Q: What does r2SCAN ΔSCF on r2SCAN+rVV10 geometries give for a surface Hf atom (bonded to 6 O, and to O of the adsorbate; 3.3 Å below the adsorbate-free surface's top heavy atom) beside intact adsorbed EtOH on amorphous HfO2 bearing 6.7 OH groups per square nanometer (coverage 0.84 per nm²) (remark: its lab check passed, but had no case like this; one small patch, and a learned potential made the glass; less sure for a transition metal in a compound)?
A: The core-level Hf 4f7/2 binding-energy shift (relative to the substrate's own line) is 0.28 eV, the initial-state part of the Hf 4f7/2 shift (relative to the substrate's own line) is 0.18 eV and the final-state (screening) part of the Hf 4f7/2 shift (relative to the substrate's own line) is 0.10 eV.